* Ta$_{4}$CN$_{3}$ (P$\bar{6}$m2): DFT-r2SCAN computed band gap 0.0 eV
* La2Ru2Zn (C2/m), neutral Zn interstitial, 30-atom cell: r2SCAN+SOC density of states within about 0.4 eV of the Fermi level 0.619 states/eV per atom
* IrRaNaH$_{6}$ (F$\bar{4}$3m): DFT-r2SCAN formation energy -0.6 eV/atom
* WNb (P4/nmm): DFT-r2SCAN volume 17 Å³/atom
* Al$_{3}$LaSi (I4mm), gallium substituting for aluminum (Ga$_\text{Al}$) (5-fold site), site fraction 1/15: DFT-PBEsol substitution energy -0.4 eV
* Pt2Ni3Sn4 (P3m1): DFT-HSE06 density of states within about 0.2 eV of the Fermi level 0.338 states/eV per atom
* PdTi$_{2}$Si$_{2}$ (C2/m), neutral titanium-site vacancy (V$_\text{Ti}$) (site 1 of 2), periodic cell with 30 atoms: BEEF-vdW density of states within about 0.4 eV of the Fermi level 0.632 states/eV per atom
* PdSc$_{2}$Si$_{2}$, film, in (100) orientation,, with a thickness of about 13 Å, orientation given in the ordered crystal's own axes: HISS work function 3.7 eV